Computed values

Compound, Space group, Functional, Result
InCrS2, Cm, DFT-r2SCAN, first-neighbor distance r(Cr–S) 2.40 Å; first-neighbor distance r(In–S) 2.73 Å
CaLaRhGe2, C2/m, DFT-r2SCAN, first-neighbor distance r(Ge–Ge) 2.49 Å; first-neighbor distance r(Rh–Ge) 2.49 Å; first-neighbor distance r(La–Rh) 2.99 Å; first-neighbor distance r(Ca–Ge) 3.11 Å
Y6As3PS2, C2/m, DFT-r2SCAN, first-neighbor distance r(Y–P) 2.81 Å; first-neighbor distance r(Y–As) 2.84 Å; first-neighbor distance r(Y–S) 2.85 Å
Nb2PtAu2, "Immm, orthorhombic", DFT-r2SCAN, first-neighbor distance r(Nb–Nb) 2.76 Å; first-neighbor distance r(Pt–Au) 2.85 Å
C8H9NO3, "P-1, triclinic", r2SCAN+rVV10, first-neighbor distance r(H–N) 1.02 Å; first-neighbor distance r(C–H) 1.08 Å; first-neighbor distance r(C–O) 1.22 Å; first-neighbor distance r(C–C) 1.35 Å
Sc5Ge3S, "P63/mcm, hexagonal", DFT-r2SCAN, first-neighbor distance r(Sc–S) 2.54 Å; first-neighbor distance r(Sc–Ge) 2.82 Å
SrCa3Ru4O12, "Pm, monoclinic", DFT-r2SCAN, first-neighbor distance r(Ru–O) 1.97 Å; first-neighbor distance r(Ca–O) 2.32 Å; first-neighbor distance r(Sr–O) 2.42 Å
CaSnGeO5, "C2/c, monoclinic", DFT-r2SCAN, first-neighbor distance r(Ge–O) 1.76 Å; first-neighbor distance r(Sn–O) 1.97 Å; first-neighbor distance r(Ca–O) 2.25 Å